Calculated properties

Li/Nb co-substituted wurtzite GaN with cation-site fractions of 8.33% Li and 8.33% Nb, fully relaxed, single Ga₄₀Li₄Nb₄N₄₈ SQS / r²SCAN+rVV10 / volume per cation site 23.16 Å³ / c/a ratio 1.605 / mean internal parameter u 0.3840
polar o-phase of HfO₂ (Pca2₁), (001) film, +2% biaxial strain, homogeneous switching via Pbcm with O crossing the cation planes / r²SCAN+rVV10 / volume per cation site (at the transition state) 32.81 Å³ / calculated band gap (at the transition state) 4.51 eV
polar orthorhombic (Pca21) HfO₂ with Ce on 37.5% of the cation sites, stress-free, single Hf₂₀Ce₁₂O₆₄ special quasirandom structure, lowest-barrier path found without constraints for polarization reversal in 32 formula units / r²SCAN+rVV10 (remark: the polar phase is strongly distorted) / volume per cation site (at the transition state) 36.09 Å³ / calculated band gap (at the transition state) 2.23 eV
polar orthorhombic (Pca21) ZrO2 with Al on 6.25% of the cation sites and compensating vacancies on 1.56% of the O sites, (111) film at 0% biaxial strain, one quasi-random Zr30Al2O63 cell, lowest unconstrained path found for polarization reversal in 32 formula units / r²SCAN+rVV10 / volume per cation site (at the transition state) 33.83 Å³ / calculated band gap (at the transition state) 4.00 eV
polar orthorhombic (Pca21) HfO2 with Al on 12.5% of the cation sites and compensating vacancies on 3.12% of the O sites, with the dopants clustered on neighbouring sites, stress-free, Hf28Al4O62 cell, uniform polarization reversal with oxygen crossing the cation planes, through Pbcm / r²SCAN+rVV10 / volume per cation site (at the transition state) 31.70 Å³ / calculated band gap (at the transition state) 4.13 eV
wurtzite Al0.75Sc0.25N with Zr on 6.25% of the cation sites and compensating vacancies on 2.08% of the cation sites, (0001) film at 0% biaxial strain, one quasi-random Al32Sc12Zr3N48 cell / r²SCAN+rVV10 / volume per cation site 22.92 Å³ / c/a ratio 1.506 / mean internal parameter u 0.4037 / mean in-plane stress (positive if tensile) 0.0 GPa
wurtzite GaN doped with 8.33% Y on the cation sites, -3% biaxially strained (0001) film, disorder represented by a single Ga₄₄Y₄N₄₈ SQS, concerted polarization flip through the flat-layered hexagonal structure / r²SCAN+rVV10 / volume per cation site (at the transition state) 24.73 Å³ / c/a ratio (at the transition state) 1.854 / calculated band gap (at the transition state) 1.93 eV
Pca2₁ HfO₂ with 3.12% Ta on cation sites and 1.56% N on anion sites, all stresses relaxed to zero, one SQS model Hf₃₁TaO₆₃N, homogeneous (not domain-wall) switching with polar and spacer layers swapped / r²SCAN+rVV10 (remark: another path to the same state is lower) / volume per cation site (at the transition state) 35.09 Å³ / calculated band gap (at the transition state) 4.40 eV
HfO₂:Nd (Pca2₁, 6.25% cation-site substitution, 1.56% of O sites vacant for charge balance), (111) film, 0% epitaxial strain, one Hf₃₀Nd₂O₆₃ SQS supercell / r²SCAN+rVV10 / volume per cation site 33.70 Å³ / mean polar displacement of the anions from their fluorite sites 0.275 Å / mean in-plane stress (positive if tensile) 0.2 GPa
orthorhombic Hf₀.₅Zr₀.₅O₂ (space group Pbca, antipolar), coherent with the (001) plane of the polar phase at -3% biaxial strain, in its own most stable orientation, one SQS supercell (Hf₁₆Zr₁₆O₆₄) / r²SCAN+rVV10 / volume per cation site 32.88 Å³ / mean in-plane stress (positive if tensile) -3.5 GPa
antipolar orthorhombic Pbca ZrO₂ with an erbium cation fraction of 6.25% and a compensating oxygen-vacancy concentration of 1.56% of O sites, fully relaxed, single Zr₃₀Er₂O₆₃ SQS / r²SCAN+rVV10 / volume per cation site 33.99 Å³
Sr-substituted m-phase Hf₀.₅Zr₀.₅O₂ (P21/c) with a Sr cation fraction of 6.25% and a compensating O-vacancy fraction of 3.12%, coherent with the (111) plane of the polar phase at +2% biaxial strain, in its own most stable orientation, one SQS supercell (Hf₁₅Zr₁₅Sr₂O₆₂) / r²SCAN+rVV10 / volume per cation site 34.08 Å³ / mean in-plane stress (positive if tensile) -1.8 GPa